Q: What does r2SCAN+rVV10 give for non-polar orthorhombic (Pbcn) HfO2 with Ti on 12.5% of the cation sites (clamped to the polar phase's (111) plane at +2% biaxial strain, in its own lowest orientation, one quasi-random Hf28Ti4O64 cell) (remark: not checked against measurements)?
A: The short lattice constant of the pseudocubic cell is 4.953 Å, the intermediate edge length of the pseudocubic cell is 5.134 Å and the largest of the three pseudocubic cell lengths is 5.507 Å.

Task: estimate the DD-r2SCAN result for antisite Si on the N sublattice next to an Al-on-Si substitution in β-N4Si3 (on N bonded to 3 Si at 1.73 Å on average, magnetization 1 μB per cell at charge +3 and 0 μB per cell at charge +2, not the lowest-energy form at charge +3) (remark: it has rearranged away from the named sites; one charge is never the lowest (negative U)).
Answer: charge-state transition level (3+/2+) referenced to the VBM 0.55 eV and charge-state transition level (3+/2+) under the CBM 6.40 eV